First-principles data

Crystal	Space group	Method	Remark	Result
tetragonal VSb2	I4/mcm, no. 140	HISS	without LO-TO splitting	highest Γ-point phonon frequency 267 1/cm
monoclinic NbTiSi2	C2/m, no. 12	PET-MAD-S 1.6 (machine-learned potential)	-	polycrystalline shear modulus in the Voigt-Reuss-Hill approximation 54.25 GPa; Young's modulus E in the Hill approximation 143.8 GPa; Poisson's ratio (Voigt–Reuss–Hill average) 0.325; longitudinal wave velocity of the polycrystalline aggregate 6.241 km s⁻¹; transverse sound velocity vt of the polycrystalline aggregate 3.177 km s⁻¹; θD^el 427.8 K